Computed values

C interstitial near the SiO₂/4H-SiC(112̄0) interface, 1.3 Å into the amorphous SiO2 from interface 2, bonded to 1 C + 1 H + 1 O + 1 Si at charge +2, bonded to 1 O + 2 Si at charge -2 | DFT-HSE06 (remark: one site in one model; the defect moves or rebonds away from this site; this method missed its lab check) | effective correlation energy U (charge +1) -0.97 eV